First-principles data

| crystal | symmetry | system | method | remark | result | experiment |
|---|---|---|---|---|---|---|
| cubic Cu₄PdSb | F4̄3m | Co atom occupying a Cu lattice site (Co_Cu), on 1 of 16 sublattice sites | PET-OMat-S (machine-learned potential) | - | substitution energy E_sub 0.57 eV | - |
| 2H β-gallium selenide | - | Ta atom occupying a Se lattice site (Ta_Se), on 1 of 16 sublattice sites | rMS-RPBEl | - | cell spin magnetic moment 1 μ_B; maximum site-projected spin moment 0.610 μ_B | - |
| purple plague (AuAl2) | Fm-3m | (311) surface, 16.3 Å film | PBEsol | - | electronic density of states near the Fermi level (within about 0.2 eV) 0.409 states/eV per atom | - |
| monoclinic GaTi₄Ge₇ | C2 | Si atom occupying a Ge lattice site (Si_Ge) (site 1 of 5), on 1 of 28 sublattice sites | PBEsol | - | electronic density of states near the Fermi level (within about 0.4 eV) 0.288 states/eV per atom | - |
| YNi4Al | Cmmm | - | HSE06 | - | electronic density of states near the Fermi level (within about 0.4 eV) 0.378 states/eV per atom | - |
| monoclinic AlScY₄O₉ | P2₁/c | - | r²SCAN | - | incompressibility 127 GPa | - |
| monoclinic Re₂TiS₃Se₃ | Cm | - | HSE06+D3(BJ) | - | average electron effective mass 0.74 m_e | - |
| MnCu2Al Heusler alloy | Fm-3m | (110) surface, 6.2 Å film | PBEsol | - | electronic density of states near the Fermi level (within about 0.2 eV) 0.536 states/eV per atom; maximum site-projected spin moment 3.680 μ_B | - |
| zircon-type ZrSiO₄ | - | vanadium atom occupying a Si lattice site, on 1 of 8 sublattice sites | HSE06 | doubtful | calculated largest energy gap near the Fermi level 2.697 eV | undoped ZrSiO4 (body-centred tetragonal, I41/amd): band gap = 6.5 eV (approximate) |
| CsBr2 | I4/mmm | (110) surface, 13.8 Å film | LDA | doubtful: it includes the strain energy of another functional's geometry | surface energy per unit area 0.10 J/m^2 | - |
| TaSn2 | P3112 | - | PBEsol | - | electronic density of states near the Fermi level (within about 0.4 eV) 0.426 states/eV per atom | - |
| CoPd4Ni4 | I4/mmm | - | HSE06 | - | calculated band gap 0.00 eV | - |
| tetragonal Fe₃B₂ | P4/mbm | - | PBEsol+DMFT | - | largest screened d-shell local moment in the paramagnetic phase 1.090 μ_B; largest equal-time local magnetic moment of any d shell 2.019 μ_B; quasiparticle mass enhancement 2.659 | - |
| WIr2Ga | - | (110) film, about 10 Å thick, with Sn for the outermost Ga | PBEsol | - | mean nearest-neighbor separation 2.598 Å; height difference Δz between the highest and lowest atoms 9.304 Å; distance from a substituent to the closest unsubstituted atom of the slab 2.726 Å | - |
| tetragonal Ag₄Au(110) | I4/m | 4.5 Å thick film | HSE06 | - | electronic density of states near the Fermi level (within about 0.2 eV) 0.179 states/eV per atom | - |
| tetragonal spinel GeCu₂O₄ | - | Mo atom occupying a Cu lattice site (Mo_Cu), on 1 of 8 sublattice sites | GAM | doubtful: it includes the strain energy of another functional's geometry | substitution energy E_sub -1.70 eV | - |
| MgCd5STe5 | P3m1 | neutral Cd-on-Te antisite (site 1 of 5), 36-atom cell | PBEsol | doubtful | cell spin magnetic moment 0.455 μ_B; maximum site-projected spin moment 0.059 μ_B | - |
| Hg2CuTi-type CoMn₂Ge | - | Pt atom occupying a Co lattice site (Pt_Co), on 1 of 8 sublattice sites | PBEsol | doubtful | a-axis length 5.683 Å; mean dopant–neighbour distance over the 8 closest atoms 2.557 Å; lattice volume change on a per-atom basis 1.905 % | - |
| trigonal CuZr₆Te₂ | P31m | Cl atom occupying a Te lattice site (Cl_Te), on 1 of 12 sublattice sites | r²SCAN | - | a-axis length 7.634 Å; c 3.810 Å; mean dopant–neighbour distance over the 9 closest atoms 2.961 Å; lattice volume change on a per-atom basis -0.709 % | - |
| rhombohedral BiGaMg₂O₆ | R3 | neutral Ga vacancy (V_Ga), 40-site supercell | rMS-RPBEl | - | calculated largest energy gap near the Fermi level 0.637 eV; calculated energy gap between occupied and unoccupied states 0.637 eV | - |
| BaSrZnP2 | Cmc21 | (110) surface, 8.2 Å film | vdW-DF3-opt2 | - | CBM depth below vacuum 2.21 eV | - |
| AlB3N4 | R3m | (11-20) surface, 5.4 Å film | HSE06 | - | calculated band gap 4.46 eV | - |
| Zr4CuGa | I422 | neutral Cu-on-Zr antisite, 24-atom cell, from the pure elements | PBEsol | - | defect formation energy 1.27 eV | - |
| tetragonal RhRuTaGe(100) | I4̄m2 | 6.0 Å thick film | r2SCAN+D3(BJ) | - | work function φ 4.55 eV | - |